DFT results

compound, space group, case, theory, result, experiment
AgZn2, I4/mcm, -, SevenNet-0 (machine-learned potential), energy of formation 0.0 eV/atom, -
cubic BaF2, Fm-3m, at 8 GPa, PBEsol, calculated smallest direct gap 7.454 eV, "BaF2 (fluorite, Fm-3m) at ambient pressure: smallest direct gap = 11.0 eV (single crystal, Γ15-Γ1 interband transition, above exciton peak, reflection spectra)"
C2HfSi, P3m1, [1-100] axis strained uniaxially by -1.6%, PBE, volume 13 Å³/atom, -
lithium oxide (Li2O), Fm-3m, "ε_biax = +2.4% in the (111) plane, all other strains zero", PBEsol, mean distance to the nearest neighbour 1.986 Å; shortest distance from O to its first shell of neighbours 1.986 Å; longest distance from O to its first shell of neighbours 2.028 Å, -